DFT results

Q: What does rev-vdW-DF2//r2SCAN+rVV10 give for the reaction Si-H* + AlMe2Cl → Si-AlMeCl* + CH4 (ligand exchange on a hydrogen-ended surface) on H-terminated Si(100)-(2×1) with one H per dimer atom (1.18 nm² surface cell) (remark: not checked against measurements)?
A: The adsorption energy before reaction (negative if bound) is -0.59 eV, the reaction energy (from the separated reactants to the separated products) is -0.68 eV, the reaction energy (from the separated reactants to the adsorbed products, before desorption) is -0.85 eV and the desorption energy of the gaseous product is 0.17 eV.